Calculated properties

* GaZn2MgCa (I-4m2, No. 119): r²SCAN (remark: without LO-TO splitting) highest optical phonon frequency at Γ 251 cm-1
* BeSiSb2 (I-42d, No. 122): r²SCAN (remark: without LO-TO splitting) highest optical phonon frequency at Γ 502 cm-1
* IrBaGe (P4/nmm, No. 129), -3% (001) biaxial strain: HSE06 (remark: without LO-TO splitting) highest optical phonon frequency at Γ 259 cm-1
* PbSe2 (I4/mcm): LDA (remark: without LO-TO splitting) highest optical phonon frequency at Γ 261 cm-1